First-principles data

1. the reaction SiH3Cl* → SiH3* + Cl* on Si-terminated tetragonal MoSi2(112) precovered with 1.8 C6H6 per nm², 1.65 nm² cell: optB88-vdW//rev-vdW-DF2 (remark: the same calculation in rev-vdW-DF2 missed its lab check on clean surfaces' barriers) forward activation barrier from the adsorbed reactant 0.70 eV, transition-state energy relative to the gas-phase reactant 0.17 eV
2. CH2CCHC(CH2)OH* dissociation to CH2CCHC(CH2)O* and H* on NiSi(010) with mixed Ni/Si termination (indexed with b < a < c): optB88-vdW//rev-vdW-DF2 (remark: the same calculation in rev-vdW-DF2 missed its lab check) forward activation barrier from the adsorbed reactant 0.66 eV, transition-state energy relative to the gas-phase reactant -2.73 eV
3. the reaction tmm* → CH2CCH2* + CH2* on Hf/N-terminated HfN(100), tmm: trimethylenemethane: r2SCAN+rVV10//rev-vdW-DF2 (remark: the same calculation in rev-vdW-DF2 missed its lab check) forward activation barrier from the adsorbed reactant 1.99 eV
4. N2H4* decomposition to NH2NH* + H* over Mo(110) in the presence of coadsorbed ethylcyclopentadienyl (EtCp) at 2.3 nm⁻², simulation cell of 1.75 nm² in the surface plane: rev-vdW-DF2 (remark: this method missed its lab check on clean surfaces' barriers) forward activation barrier from the adsorbed reactant 0.47 eV, reverse activation barrier from the separately adsorbed products 1.76 eV